First-principles data

PET-OMat-S (machine-learned potential) run on Pd2Ni2Pt4Li [Imm2, no. 44] finished: Voigt–Reuss–Hill shear modulus = 73.08 GPa, modulus of elasticity (Hill average) = 192.7 GPa, ν (Hill average) = 0.319, longitudinal sound speed in the polycrystalline material = 4.329 km s⁻¹, polycrystalline transverse sound velocity = 2.233 km s⁻¹, ΘD (elastic) = 308.4 K
DFT (r2SCAN) run on MoWY2Si2C [Cm, no. 8], -2% uniaxial strain along [001] finished: N(E) within ~0.2 eV of EF = 0.244 states/eV per atom, E_strained − E_unstrained = 3.829 meV/atom, tension-positive uniaxial stress = -3.411 GPa
hybrid DFT (HSE06) run on BaCaAu2As2 [P-3m1] finished: theoretical E_gap = 0.00 eV
PBEsol+SOC run on Mg2CuAs2O8 [P-1] finished: largest atomic spin magnetic moment = 0.603 μ_B, magnitude of the largest atomic orbital magnetic moment = 0.093 μ_B